Computed values

compound, symmetry, functional, result, experimental value
CmTaO4, #15, r²SCAN shifted to the HSE06 gap, refractive index n (λ → ∞) 2.07; electronic dielectric constant 4.30; n at 589 nm 2.11; long-wavelength Δn 0.079; birefringence at 589 nm 0.086; Abbe value 43, -
CaTa2O(P4O13)(P2O7), #12, r²SCAN shifted to the HSE06 gap, refractive index n (λ → ∞) 1.64; electronic dielectric constant 2.68; n at 589 nm 1.66; long-wavelength Δn 0.053; birefringence at 589 nm 0.058; Abbe value 43, -
C11H11F3N2O3S, #2, r²SCAN+rVV10 shifted to the HSE06 gap, refractive index n (λ → ∞) 1.68; electronic dielectric constant 2.81; n at 589 nm 1.71; long-wavelength Δn 0.301; birefringence at 589 nm 0.344; Abbe value 26, -
CsCd4As3, P4/mmm, r²SCAN+rVV10 shifted to the HSE06 gap, refractive index n (λ → ∞) 3.39; electronic dielectric constant 11.5; n at 589 nm 3.87; long-wavelength Δn 0.012; birefringence at 589 nm 0.188; direct absorption edge (α = 1 μm⁻¹) 0.92 eV, -
C13H19N3O5, P21, r²SCAN+rVV10 shifted to the HSE06 gap, refractive index n (λ → ∞) 1.73; electronic dielectric constant 3.00; n at 589 nm 1.77; long-wavelength Δn 0.215; birefringence at 589 nm 0.249; Abbe value 23, -
Ca3SiO4Cl2, #14, r²SCAN shifted to the HSE06 gap, refractive index n (λ → ∞) 1.72; electronic dielectric constant 2.97; n at 589 nm 1.74; long-wavelength Δn 0.011; birefringence at 589 nm 0.012; Abbe value 51, -
Ag2Zn2TeO6, C2/m, r²SCAN shifted to the HSE06 gap, refractive index n (λ → ∞) 1.98; electronic dielectric constant 3.91; n at 589 nm 2.03; long-wavelength Δn 0.022; birefringence at 589 nm 0.025; direct absorption edge (α = 1 μm⁻¹) 3.43 eV, -
Ta2RuPtSn2, #122, r²SCAN shifted to the HSE06 gap, refractive index n (λ → ∞) 4.10; electronic dielectric constant 16.8; n at 589 nm 5.44; long-wavelength Δn 0.005; birefringence at 589 nm 0.040; direct absorption edge (α = 1 μm⁻¹) 2.03 eV, -
CsLiPbCl4, P21/m, r²SCAN shifted to the HSE06 gap+SOC, refractive index n (λ → ∞) 1.86; electronic dielectric constant 3.47; n at 589 nm 1.92; long-wavelength Δn 0.080; birefringence at 589 nm 0.088; Abbe value 22, -
Mg3ZnBr8, #166, r²SCAN+rVV10 shifted to the HSE06 gap, refractive index n (λ → ∞) 1.87; electronic dielectric constant 3.51; n at 589 nm 1.91; long-wavelength Δn 0.032; birefringence at 589 nm 0.035; Abbe value 36, -
LiNbSe3, #9, r²SCAN shifted to the HSE06 gap, refractive index n (λ → ∞) 3.19; electronic dielectric constant 10.1; n at 589 nm 3.02; long-wavelength Δn 1.416; birefringence at 589 nm 0.417; direct absorption edge (α = 1 μm⁻¹) 1.25 eV, -
MgScRhO4, #74, r²SCAN shifted to the HSE06 gap, refractive index n (λ → ∞) 2.11; electronic dielectric constant 4.44; n at 589 nm 2.17; long-wavelength Δn 0.081; birefringence at 589 nm 0.095; Abbe value 23, -
Sr2Al(CO3)F5, #14, r²SCAN shifted to the HSE06 gap, refractive index n (λ → ∞) 1.51; electronic dielectric constant 2.29; n at 589 nm 1.52; long-wavelength Δn 0.074; birefringence at 589 nm 0.077; Abbe value 88, "refractive index = 1.527 (stenonite, monoclinic, at 589 nm, single value)"
RbSb3Se5, #14, r²SCAN+rVV10 shifted to the HSE06 gap, refractive index n (λ → ∞) 3.12; electronic dielectric constant 9.75; n at 589 nm 4.12; long-wavelength Δn 0.360; birefringence at 589 nm 0.931; direct absorption edge (α = 1 μm⁻¹) 1.79 eV, -
TlAgTeCl6, P312, r²SCAN+rVV10 shifted to the HSE06 gap, refractive index n (λ → ∞) 2.10; electronic dielectric constant 4.41; n at 589 nm 2.23; long-wavelength Δn 0.025; birefringence at 589 nm 0.036; Abbe value 10, -
K2VBr2F4, Fmmm, r²SCAN+U shifted to the HSE06 gap, refractive index n (λ → ∞) 1.66; electronic dielectric constant 2.75; n at 589 nm 1.70; long-wavelength Δn 0.224; birefringence at 589 nm 0.282; Abbe value 19, -
double perovskite Ba2ScOsO6, -, r²SCAN shifted to the HSE06 gap, refractive index n (λ → ∞) 2.32; electronic dielectric constant 5.37; n at 589 nm 2.53; direct absorption edge (α = 1 μm⁻¹) 2.68 eV; calculated onset energy in excess of the band gap Eg 0.98 eV; direct absorption edge (α = 10 μm⁻¹) 2.78 eV, -
LaMg3Bi3, #176, r²SCAN+rVV10 shifted to the HSE06 gap, refractive index n (λ → ∞) 3.44; electronic dielectric constant 11.8; n at 589 nm 4.45; long-wavelength Δn 0.278; birefringence at 589 nm 0.204; direct absorption edge (α = 1 μm⁻¹) 1.12 eV, -
PtS2Cl2, #12, r²SCAN+rVV10 shifted to the HSE06 gap, refractive index n (λ → ∞) 3.18; electronic dielectric constant 10.1; n at 589 nm 4.43; long-wavelength Δn 0.896; birefringence at 589 nm 2.563; direct absorption edge (α = 1 μm⁻¹) 1.45 eV, -
Na2SrI2Br2, C2/m, r²SCAN+rVV10 shifted to the HSE06 gap, refractive index n (λ → ∞) 1.79; electronic dielectric constant 3.21; n at 589 nm 1.83; long-wavelength Δn 0.045; birefringence at 589 nm 0.052; Abbe value 27, -
K2HfSe3, #12, r²SCAN+rVV10 shifted to the HSE06 gap, refractive index n (λ → ∞) 2.38; electronic dielectric constant 5.64; n at 589 nm 2.59; long-wavelength Δn 0.113; birefringence at 589 nm 0.184; Abbe value 7.4, -
RbGeCl2F, #11, r²SCAN+rVV10 shifted to the HSE06 gap, refractive index n (λ → ∞) 1.67; electronic dielectric constant 2.78; n at 589 nm 1.70; long-wavelength Δn 0.154; birefringence at 589 nm 0.176; Abbe value 29, -
Ba3CdSi2O8, P-3m1, r²SCAN shifted to the HSE06 gap, refractive index n (λ → ∞) 1.80; electronic dielectric constant 3.24; n at 589 nm 1.82; long-wavelength Δn 0.044; birefringence at 589 nm 0.047; Abbe value 52, -
Ra2CeNbO6, #12, r²SCAN+U shifted to the HSE06 gap, refractive index n (λ → ∞) 2.04; electronic dielectric constant 4.16; n at 589 nm 2.09; long-wavelength Δn 0.005; birefringence at 589 nm 0.008; direct absorption edge (α = 1 μm⁻¹) 4.69 eV, -